Computed values

compound, theory, remark, result
one W atom on substrate-free monolayer 1H-MoTe2 with an isolated O_Te point defect in the top Te sublayer, HSE06+rVV10 on r²SCAN+rVV10 geometries, not checked against measurements; the top is a crossing of two electronic states; assumes that the spin changes freely, "crossing barrier from the upper face to the lower face, with the landed adatom as initial state 5.53 eV; ΔE‡ for upward passage through the sheet, relative to the landing site on the lower face 0.81 eV"
one Ta atom on free-standing monolayer 1H-TaS2 with one S vacancy in the upper face, RPBE on rev-vdW-DF2 geometries, not checked against measurements, "crossing barrier from the upper face to the lower face, with the landed adatom as initial state 2.22 eV; ΔE‡ for upward passage through the sheet, relative to the landing site on the lower face 1.84 eV"
"Li single atom on free-standing 1L h-BN with a four-atom vacancy cluster (one N plus three neighbours) terminated by 6 H, one per rim atom", HSE06+rVV10 on r²SCAN+rVV10 geometries, not checked against measurements, penetration barrier through the sheet from the landing site 0.57 eV
single-atom Zn on a free-standing graphene monolayer with a 4-atom vacancy (central C + 3 first neighbours), rev-vdW-DF2 on r²SCAN+rVV10 geometries, not checked against measurements; a lower path may be missing, penetration barrier through the sheet from the landing site 1.34 eV
one Cr atom on a free-standing octahedral (1T) SnS2 monolayer missing one S atom from its upper face, r²SCAN+rVV10, "not checked against measurements; a trap on the path costs more to leave; from below, a trap on the path costs more to leave", "crossing barrier from the upper face to the lower face, with the landed adatom as initial state 0.93 eV; ΔE‡ for upward passage through the sheet, relative to the landing site on the lower face 1.17 eV"
single Rh atom on freestanding pristine monolayer PtS2 in the 1T phase, HSE06+rVV10 on r²SCAN+rVV10 geometries, not checked against measurements; may not be converged; a trap on the path costs more to leave, penetration barrier through the sheet from the landing site 2.67 eV
single Ca atom on a freestanding h-BN monolayer with a tetravacancy made by removing one boron atom and its three nearest neighbours, RPBE on r²SCAN+rVV10 geometries, not checked against measurements; leaving the opening costs more, penetration barrier through the sheet from the landing site 0.55 eV
single Na atom adsorbed on a free-standing 1H-MoS2 monolayer containing one substitutional Re at one Mo site, HSE06+rVV10 on r²SCAN+rVV10 geometries, not checked against measurements, penetration barrier through the sheet from the landing site 7.06 eV